Calculated properties

1. InGaSe2, sheet: DFT (LDA) (remark: doubtful) electron affinity 4.52 eV
2. germanium monotelluride (GeTe), sheet, -0.5% equibiaxial in-plane strain: PBE+SOC electron affinity 3.40 eV
3. germanium monosulfide (GeS), sheet: rev-vdW-DF2 electron affinity 3.47 eV
4. MoSSe, sheet: hybrid DFT (HSE06) (remark: doubtful) electron affinity 4.10 eV
5. Sb$_{2}$SeTe$_{2}$, sheet: DFT (PBEsol) electron affinity 4.35 eV
6. PbFI, sheet, -0.75% biaxial strain in its plane: vdW-DF-cx electron affinity 4.20 eV
7. WSSe, sheet: DFT (PBEsol) electron affinity 3.69 eV
8. cadmium(II) iodide (CdI$_{2}$), sheet, +2% equibiaxial in-plane strain: DFT (LDA) electron affinity 4.08 eV
9. SnSSe, sheet: hybrid DFT (HSE06) (remark: doubtful) electron affinity 4.84 eV
10. ordered W$_{0.5}$Mo$_{0.5}$S$_{2}$, sheet, uniaxial strain ε$_{xx}$ = -0.75%, x ∥ shortest lattice vector: DFT (PBEsol) electron affinity 4.02 eV
11. HfSSe, sheet: DFT (LDA) (remark: doubtful) electron affinity 5.30 eV
12. Ga2SeS, sheet: DFT (LDA) (remark: doubtful) electron affinity 3.92 eV
13. MoSeTe, sheet, -1.2% equibiaxial in-plane strain: DFT (r2SCAN) (remark: doubtful) electron affinity 4.24 eV
14. Sn$_{2}$SO, sheet, +2% equibiaxial in-plane strain: SCAN (remark: doubtful) electron affinity 3.50 eV
15. InScSTe$_{2}$, sheet, +1% equibiaxial in-plane strain: DFT (LDA) (remark: doubtful) electron affinity 4.91 eV
16. GeSb$_{2}$Se$_{4}$, sheet: HSEsol (remark: doubtful) electron affinity 4.81 eV
17. In$_{2}$SbCl, sheet: vdW-DF-C09 (remark: doubtful) electron affinity 3.52 eV
18. molybdenum(VI) oxide (MoO$_{3}$), sheet, +0.8% equibiaxial in-plane strain: hybrid DFT (HSE06) electron affinity 6.35 eV
19. ordered SnS$_{1.8}$Se$_{0.2}$, sheet, +1% equibiaxial in-plane strain: DFT (PBEsol) (remark: doubtful) electron affinity 5.30 eV
20. stannous sulfate (SnSO$_{4}$), sheet: PW91 electron affinity 3.34 eV
21. Zr$_{3}$S$_{5}$Se, sheet: DFT (r2SCAN) electron affinity 5.19 eV
22. molybdenum disulphide (MoS$_{2}$), sheet, uniaxial strain of -1.6% in the sheet plane, transverse to the shortest primitive vector: DFT (LDA) electron affinity 4.04 eV
23. GST124 (GeSb$_{2}$Te$_{4}$), sheet, +1.5% equibiaxial in-plane strain: MS2 (remark: doubtful) electron affinity 4.38 eV
24. GeSb2Se2Te2, sheet: r2SCAN+SOC (remark: doubtful) electron affinity 5.77 eV
25. ordered InTe$_{0.25}$S$_{0.75}$, sheet: DFT (PBE) (remark: doubtful) electron affinity 3.83 eV
26. cobalt bromide (CoBr$_{2}$), sheet, +1.5% equibiaxial in-plane strain: DFT (PBEsol) electron affinity 5.76 eV
27. Bi$_{2}$Te$_{2}$S, sheet, +4% equibiaxial in-plane strain: DFT (PBE) electron affinity 5.10 eV
28. WSeTe, sheet, +2% equibiaxial in-plane strain: MS2 (remark: doubtful) electron affinity 3.56 eV
29. ZrPtS$_{2}$Se$_{2}$, sheet, +0.8% equibiaxial in-plane strain: DFT (r2SCAN) (remark: doubtful) electron affinity 5.34 eV
30. GeBi2Te4, sheet: DFT (r2SCAN) (remark: doubtful) electron affinity 4.80 eV
31. tungsten telluride (WTe$_{2}$), sheet: DFT (PBEsol) electron affinity 3.55 eV
32. chromium sulfur bromide (CrSBr), sheet, uniaxial strain of -1.2% in the sheet plane, transverse to the shortest primitive vector: DFT (PBE) electron affinity 5.32 eV